Simulation summary

* Ag2HfTeO6 in R3, N on O's site: the study of a defect (r2SCAN, against HSE06's band edges) defect's formation energy in mid-gap, under the growth that favours it 4.53 eV
* HfTi5N6 in C2/m: DFT (r2SCAN) shear modulus 188 GPa, Young's modulus 462 GPa
* LiGa2AsSe2 in I-4m2: r2SCAN+rVV10 energy of the cheapest swap of two unlike atoms 1.19 eV
* ordered BiTe0.5S2.5 in Pbam: r2SCAN+rVV10 formation energy -0.19 eV/atom
* (201) CeIrGe surface in Pnma: DFT (r2SCAN) (remark: perhaps lowered by a distortion) surface energy 1.17 J/m2
* Pd13B2 in P-1, (-132) surface: DFT (r2SCAN) surface energy 1.80 J/m2
* ordered Mg0.8Zn0.2O in Cmc21: hybrid DFT (HSE06) calculated band gap 4.54 eV
* Co2ZrAl in Fm-3m: DFT (r2SCAN) bulk modulus 150 GPa
* Zr6O2N in Pnnm, interstitial Cl: DFT (r2SCAN) (remark: with one O atom pushed out of its site, with the framework broken) binding energy of one added Cl atom 0.59 eV
* 2H-molybdenum disulfide in P63/mmc: r2SCAN+D4 exfoliation energy 20.3 meV/Å²
* PbCrO(BO3) in Pnma: r2SCAN+rVV10 density 6.64 g/cm³, energy above competing phases -20 meV/atom, cohesive energy 5.76 eV/atom
* YTi2O5 in Pmn21: r2SCAN+U shear modulus 51 GPa, Young's modulus 131 GPa